DFT results

With HSE06 on r2SCAN geometries, we obtain for a Zn atom (neighbours O at 1.95, 1.97 and 2.01 Å; nearest metal Zn at 3.08 Å; 1.95 Å from the defect) with the most spin in its sphere at an O vacancy (charge +1; the missing O was bonded to 3 Zn; nearest metals Zn at 1.9 Å, Zn at 1.9 Å, Zn at 2.5 Å, Zn at 3.0 Å and Zn at 3.0 Å) in amorphous In-Ga-Zn oxide (In:Ga:Zn = 1:1:4) (remark: a learned potential made the glass; it may ionize in a larger cell; this form is never the stable one in HSE06) a N<sub>s</sub>↑ − N<sub>s</sub>↓ in the atom's PAW sphere of 0.065 electrons, an atomic p spin population (PAW sphere) of 0.043 electrons and an atomic d spin population ρ<sub>d</sub> within the PAW radius of 0.004 electrons.
Calculations on the reaction O-SiMe2(NMe2)* + H → O-SiMe2* + HNMe2 (ligand's removal by a hydrogen atom; following O-H* + SiMe2(NMe2)2 → O-SiMe2(NMe2)* + HNMe2; the grafted Si is bonded to one O of the surface) on α-cristobalite SiO2(101) with 4.9 single silanols per nm² (1.63 nm² cell) with r2SCAN+rVV10 (remark: the saddle covers only part of the step) yield a transition-state interatomic distance of the H–N bond made in the reaction of 1.27 Å, a R(Si-N) in the transition-state geometry, bond broken of 1.80 Å and a lower bound on ν<sub>imag</sub> at the transition state of 617 cm^-1.
With rev-vdW-DF2, we obtain for gaseous GaC2H9N2 in the saturated vapor over solid Ga2(C2H7N2)2H4 (C2H7N2 has SMILES CN(C)[NH-]) (molecular crystal, space group Cc, 2 formula units per primitive cell) (remark: this method missed its lab check on differences between like compounds; melting and decomposition are ignored; this method overstates metal-organics' vapor pressures, on average over tenfold; this functional's sublimation energies depend on the pseudopotentials) a mol. frac. at temp. where VP is 1 Torr of 2.4e-06.
With harmonic transition-state theory on optB88-vdW//rev-vdW-DF2, we obtain for the reaction Ir(Cp)* + H* → Ir* + CpH* on Ir(111) (remark: the same calculation in rev-vdW-DF2 missed its lab check on barriers; the saddle is only one stage's, and another may be higher; DFT didn't follow the whole path) a log10 of the forward rate coefficient in s⁻¹ per surface site at 200 °C, for unit coverages of the reactants of -13.2, a log10 of the forward rate coefficient in s⁻¹ per surface site at 300 °C, for unit coverages of the reactants of -8.9, a log10 of the forward rate coefficient in s⁻¹ per surface site at 400 °C, for unit coverages of the reactants of -5.8 and a log10 of the reverse reaction rate per site in s⁻¹ at unit coverages and 300 °C of 2.2.